{"compound": "stack of MoSe2, MoSe2 and WSe2 (bottom to top) in AbA BcB CbC stacking", "system": "sites lettered from the bottom, anions in capitals, strained to a common lattice", "method": "r2SCAN+rVV10", "remark": "not checked against measurements", "share of the conduction band minimum on layer 2 from the bottom [%]": 48, "share of the conduction band minimum on layer 3 from the bottom [%]": 8}
{"compound": "a stack of MoS2, MoS2 and WS2 (bottom to top) in AbA BaB AbA stacking", "system": "sites lettered from the bottom, anions in capitals, strained to a common lattice", "method": "HSE06 on r2SCAN+rVV10 geometries", "remark": "not checked against measurements", "share of the conduction band minimum on layer 2 from the bottom [%]": 100, "share of the conduction band minimum on layer 3 from the bottom [%]": 0.00}